Computed values

Hf2N2S (Immm, #71), Si_N center
functional: r²SCAN with HSE06 band edges
remark: further charges may be stable
transition level above valence band (+3/+2): 1.47 eV
transition level below conduction band (+3/+2): 1.73 eV
transition level above valence band (+2/-1): 1.75 eV
transition level below conduction band (+2/-1): 1.45 eV